Simulation summary

HgSnAs$_2$ in I$\bar{4}$2d | B3LYP (remark: doubtful: the k-mesh, or the interpolation on it, may be too coarse) | calculated largest energy gap near the Fermi level 0.315 eV | calculated ε(lowest unoccupied) − ε(highest occupied) 0.315 eV